crystal & symmetry & system & theory & remark & result \\
\hline
Ni1 Pd1 Si2 & P2₁/m, no. 11 & - & DFT-PBE & - & near-Fermi-level density of states (DOS, window half-width ≈ 0.2 eV) 0.326 states/eV per atom \\
HfTiMo2C4 & C2/m & (010) surface, 7.8 Å film & DFT (r2SCAN) & - & near-Fermi-level density of states (DOS, window half-width ≈ 0.2 eV) 0.538 states/eV per atom \\
C38-type manganese aluminum germanide & - & (0 0 1)-oriented surface, film 11.7 angstroms in thickness & DFT-PBE & - & near-Fermi-level density of states (DOS, window half-width ≈ 0.2 eV) 0.457 states/eV per atom; electron spin polarization in an energy window around E_F 17.80 %; maximum atom-resolved spin moment 2.078 μB \\
Au1 Co3 & Pm-3m, no. 221 & (1 1 1)-oriented surface, film 8.4 angstroms in thickness & DFT-PBE & doubtful & near-Fermi-level density of states (DOS, window half-width ≈ 0.2 eV) 0.873 states/eV per atom; electron spin polarization in an energy window around E_F -52.95 % \\
antimony tritelluride (Sb₂Te₃) & Immm, no. 71 & - & PBE+D3(BJ) & - & near-Fermi-level density of states (DOS, window half-width ≈ 0.2 eV) 0.652 states/eV per atom \\
V2CAs & P63/mmc & (11-20) surface, 7.7 Å film & DFT (r2SCAN) & - & near-Fermi-level density of states (DOS, window half-width ≈ 0.2 eV) 0.806 states/eV per atom \\
eta2-AlCu & - & (1 0 0)-oriented surface, film 15.9 angstroms in thickness & revPBE & - & near-Fermi-level density of states (DOS, window half-width ≈ 0.2 eV) 0.255 states/eV per atom \\
Mo1 W1 & Cmmm, no. 65 & - & DFT-PBE & - & near-Fermi-level density of states (DOS, window half-width ≈ 0.2 eV) 0.542 states/eV per atom \\
Ni2 Si2 Y1 & I4/mmm, no. 139 & - & DFT (LDA) & - & near-Fermi-level density of states (DOS, window half-width ≈ 0.2 eV) 0.597 states/eV per atom \\
Br2 Ga1 Ni1 S2 & Pmm2, no. 25 & - & DFT (LDA) & doubtful & near-Fermi-level density of states (DOS, window half-width ≈ 0.2 eV) 0.508 states/eV per atom; maximum atom-resolved spin moment 0.000 μB \\
Pd1 S1 Se1 & Pca2₁, no. 29 & (1 0 0)-oriented surface, film 11.6 angstroms in thickness & DFT-PBE & doubtful & near-Fermi-level density of states (DOS, window half-width ≈ 0.2 eV) 0.223 states/eV per atom \\
Au1 Cu3 & - & (111)-oriented film, ~11 Å thick, outermost Cu replaced by Pd & DFT-PBEsol & doubtful & near-Fermi-level density of states (DOS, window half-width ≈ 0.2 eV) 0.435 states/eV per atom \\